Calculated properties

beta-Si3N4, Ti-vacancy pair (Ti_Si–v_N), charge 0, spin 1/2, on the N site with 3 Si at a mean 1.73 Å, about Cs symmetry, nucleus: N with 2 Si at 1.71 Å and 1 Ti at 2.00 Å, 2.0 Å from the atom with the most spin / r2SCAN on HSE06 geometries (remark: in a test radical the isotropic part was over 25% off the all-electron value) / isotropic ¹⁴N hfcc 1.97 MHz / ¹⁴N dipolar HFCC A_dip (A∥ = A_iso + 2A_dip) 2.77 MHz